DFT results

an adlayer of NH on Mo/Si-terminated tetragonal MoSi2(110) (1.25 nm² cell) was studied in rev-vdW-DF2 (remark: not checked against measurements; the surface itself rearranges; may be far too high, as forms that rebuild the surface were set aside), where its mean formation energy per adsorbate at 14.4 per nm², against NH₃(g) and H₂(g) equals 0.10 eV.
an adlayer of acac on Mo(321) (1.11 nm² cell, acac: acetylacetonate) was studied in RPBE//rev-vdW-DF2 (remark: not checked against measurements; at best metastable in rev-vdW-DF2; a forced packing, past saturation), where its adlayer energy of formation normalized per adsorbate, 5.4 adsorbates per nm², reference gases CH₄, H₂O and H₂ equals 6.79 eV.